Calculated properties

DFT-LDA predicts that N2SeS2O2 (space group C2/c) (at 2 GPa) has a lowest zone-center optical phonon frequency (negative if imaginary) of 54.25 cm^-1.

DFT-LDA predicts that the Ta-Pt compound TaPt2 (space group Immm) has a lowest zone-center optical phonon frequency (negative if imaginary) of 110.8 cm^-1.

r²SCAN gives Fe2BaSbAs (space group I4mm) (remark: doubtful: the cells may be in different spin or electronic states, so their differences needn't come from the stated change) a lowest zone-center optical phonon frequency (negative if imaginary) of 89.90 cm^-1.

MACE-MPA-0 (machine-learned potential) predicts that the Sr-Rh-Sn compound SrRhSn (space group P4/nmm) (+3% uniaxial strain along [110]) has a lowest zone-center optical phonon frequency (negative if imaginary) of 60.85 cm^-1.

MEAM (force field) predicts that the Co-Fe-Ni compound Co4FeNi3 (space group Im-3m) has a lowest zone-center optical phonon frequency (negative if imaginary) of -105.1 cm^-1.

HSE gives WZ indium phosphide (+4.5% shear strain between [11-20] and [0001]) a lowest zone-center optical phonon frequency (negative if imaginary) of 55.78 cm^-1.

GGA-PBEsol gives YVO4 (space group Cmcm) a lowest zone-center optical phonon frequency (negative if imaginary) of 70.08 cm^-1, a relative permittivity ε_r (electronic contribution, averaged over directions) of 3.890 and a direction-averaged n(0) of 1.972. Experiment gives YVO4 (tetragonal, I41/amd) a refractive index of 2.1 (single crystal, average index).

GGA-PBEsol gives ordered Hf0.75Zr0.25N (space group Pmm2) a lowest zone-center optical phonon frequency (negative if imaginary) of 132.7 cm^-1, a λ_e-ph of 0.352 and an electron MFP at 300 K of 9.802 nm.

r²SCAN predicts that Ag2GeTe2S (space group Cmc21) (at 3 GPa) has a lowest zone-center optical phonon frequency (negative if imaginary) of 18.19 cm^-1.

rVV10 gives InBiSb2Te6 (space group R3m) a lowest zone-center optical phonon frequency (negative if imaginary) of 19.26 cm^-1.

GGA-PBEsol gives ordered In0.5Ga0.5P0.5As0.5 (space group R3m) (-4.5% biaxial strain in the (0001) plane) a lowest zone-center optical phonon frequency (negative if imaginary) of 37.17 cm^-1.

CHGNet 0.3.0 (machine-learned potential) predicts that MoNbO4 (molybdenum niobium oxide) (space group P-421m) (remark: doubtful: it relaxed to a cell whose proportions differ from the given one's by over 8%) has a lowest zone-center optical phonon frequency (negative if imaginary) of 51.90 cm^-1.

r²SCAN predicts that the Rh-Sn compound RhSn2 (space group Fm-3m) (-1% biaxial strain in the (001) plane) has a lowest zone-center optical phonon frequency (negative if imaginary) of 135.7 cm^-1.

r²SCAN predicts that Zr2As (zirconium arsenide) (space group I4/mmm) has a lowest zone-center optical phonon frequency (negative if imaginary) of 97.43 cm^-1.

WC gives Y3InO (yttrium indium oxide) (space group Pm-3m) a lowest zone-center optical phonon frequency (negative if imaginary) of 113.5 cm^-1.

r²SCAN gives Sc3GaAlN5 (space group I4mm) (on the lattice of Sc3InAlN5) a lowest zone-center optical phonon frequency (negative if imaginary) of -148.2 cm^-1.

HSE gives Pd2AgAl (space group P4/mmm) a lowest zone-center optical phonon frequency (negative if imaginary) of 101.3 cm^-1.

r²SCAN predicts that the Pt-Ni-Au compound Pt3Ni2Au (space group P4/mmm) (at 7.5 GPa) (remark: doubtful) has a lowest zone-center optical phonon frequency (negative if imaginary) of 60.71 cm^-1.

GGA-PBEsol gives LiCu2VSe4 (lithium copper vanadium selenide) (space group P-42m) a lowest zone-center optical phonon frequency (negative if imaginary) of 70.01 cm^-1.

r²SCAN predicts that In4GeP2S (space group I-42m) has a lowest zone-center optical phonon frequency (negative if imaginary) of 60.48 cm^-1.

r²SCAN predicts that the Cr-Mn-Al compound Cr2Mn3Al (space group P4/mmm) (+3% biaxial strain in the (001) plane) (remark: doubtful) has a lowest zone-center optical phonon frequency (negative if imaginary) of 78.77 cm^-1.

GGA-PBEsol predicts that ordered Mg0.6Zn0.4O (space group C2/m) has a lowest zone-center optical phonon frequency (negative if imaginary) of 134.3 cm^-1, a relative permittivity ε_r (electronic contribution, averaged over directions) of 3.990 and a direction-averaged n(0) of 1.997.

r²SCAN gives CsAuSe3 (space group C2/c) a lowest zone-center optical phonon frequency (negative if imaginary) of 15.51 cm^-1, a relative permittivity ε_r (electronic contribution, averaged over directions) of 5.953 and a direction-averaged n(0) of 2.440.

PET-OMAD-S (machine-learned potential) predicts that the Sr-Sc-Ag compound SrScAg2 (space group P4/mmm) has a lowest zone-center optical phonon frequency (negative if imaginary) of 76.51 cm^-1.

PET-OMat-S (machine-learned potential) predicts that Rb2NaLiZn2Se4 (space group C222) has a lowest zone-center optical phonon frequency (negative if imaginary) of 45.19 cm^-1.

GGA-PBEsol gives Al3B2NAs4 (space group R3m) a lowest zone-center optical phonon frequency (negative if imaginary) of 56.96 cm^-1.

HISS gives the Zr-Co compound Zr2Co (space group I4/mcm) a lowest zone-center optical phonon frequency (negative if imaginary) of 94.09 cm^-1.

r²SCAN predicts that MgB2SiO6 (space group R-3) has a lowest zone-center optical phonon frequency (negative if imaginary) of 295.1 cm^-1.

HSE predicts that the Gd-Pd-Zn-Al compound GdPdZn2Al (space group Imm2) has a lowest zone-center optical phonon frequency (negative if imaginary) of 81.03 cm^-1.

r2SCAN+D3(BJ)-ATM gives ZrLiRb2OF5 (space group I4mm) a lowest zone-center optical phonon frequency (negative if imaginary) of 82.85 cm^-1, a relative permittivity ε_r (electronic contribution, averaged over directions) of 2.356, a direction-averaged n(0) of 1.535 and an optical birefringence (extraordinary minus ordinary) of 0.050.

r²SCAN predicts that CdMgS2 (space group Pmn21) has a lowest zone-center optical phonon frequency (negative if imaginary) of 50.31 cm^-1, a relative permittivity ε_r (electronic contribution, averaged over directions) of 4.514 and a direction-averaged n(0) of 2.125.

GGA-PBEsol predicts that half-Heusler IrZrAs has a lowest zone-center optical phonon frequency (negative if imaginary) of 175.3 cm^-1, a mean phonon thermal conductivity κ_ph at a temperature of 300 K of 13.35 W m⁻¹ K⁻¹ and an orientation-averaged phonon thermal conductivity at 300 K for isotopically pure material of 13.66 W m⁻¹ K⁻¹.